Sc₄RuIr (P4/mmm, #123) | r2SCAN meta-GGA | E_f: -0.61 eV per atom
NaAgIrCl6 (P-31c) | r2SCAN meta-GGA | E_f: -0.95 eV per atom
Hf2MnPt (P4/mmm) | r2SCAN meta-GGA | E_f: -0.54 eV per atom
LaCu₉Si₄ (I4/mcm, #140) | r2SCAN meta-GGA | E_f: -0.31 eV per atom
Hf₄PTe₅ (C2/m, #12) | r²SCAN+rVV10 | E_f: -1.04 eV per atom
RuRhZnSi (F-43m) | r2SCAN meta-GGA | E_f: -0.59 eV per atom
Tl₁₀Hg₃Cl₁₆ (I4/m, #87) | r²SCAN+rVV10 | E_f: -1.11 eV per atom
Ca₄FeNi₂C₅ (C2/m, #12) | r2SCAN meta-GGA | E_f: -0.22 eV per atom
TlBa₂LaCu₂O₇ (Pmm2, #25) | r²SCAN+U | E_f: -2.11 eV per atom
ScGa₂Ge (P4/mmm, #123) | r2SCAN meta-GGA | E_f: -0.43 eV per atom
UZr₃N₄ (P2/c, #13) | r2SCAN meta-GGA | E_f: -1.83 eV per atom
Rb₂HfH₆ (Ama2, #40) | r2SCAN meta-GGA | E_f: -0.38 eV per atom
Zr5Pt (Cm) | r2SCAN meta-GGA | E_f: -0.34 eV per atom
Y3GeS2 (P-3m1) | r2SCAN meta-GGA | E_f: -1.88 eV per atom
Ba₂Pd₆P₃ (P6̄2m, #189) | r2SCAN meta-GGA | E_f: -0.76 eV per atom
Ca₅Ga₉ (Cmcm, #63) | r2SCAN meta-GGA | E_f: -0.59 eV per atom
ordered RbMg₀.₅Hg₁.₅F₆ (R3̄m, #166) | r2SCAN meta-GGA | E_f: -2.11 eV per atom
La₅Co₂Cu₅ (C2/m, #12) | r2SCAN meta-GGA | E_f: -0.03 eV per atom
Ta₂AuZn (Cmm2, #35) | r2SCAN meta-GGA | E_f: -0.09 eV per atom
TlFeC₃O₄N (P2₁3, #198) | r2SCAN meta-GGA | E_f: -0.56 eV per atom
Sr₂Au₃Al₅ (Ibam, #72) | r2SCAN meta-GGA | E_f: -0.62 eV per atom
Ca₈Mg₂In (Imm2, #44) | r2SCAN meta-GGA | E_f: -0.13 eV per atom
Y₂Cu₃Ga₅ (P4̄m2, #115) | r2SCAN meta-GGA | E_f: -0.51 eV per atom
Pr₂WC₂ (P4₂/mnm, #136) | r2SCAN meta-GGA | E_f: -0.25 eV per atom